First-principles data

crystal	space group	experiment	method	result
trigonal B7 C2 P7 Si2	P3m1	-	r2SCAN+rVV10	mass per unit volume 3.03 g/cm^3; E_coh per atom 5.63 eV/atom
YPO4	P21/c	YPO4 (xenotime (zircon type), I41/amd): density 4.307 g/cm³ (299 K, X-ray diffraction)	r2SCAN	mass per unit volume 4.48 g/cm^3; formation energy ΔE_cp relative to the most competing phases 38 meV per atom; E_coh per atom 6.41 eV/atom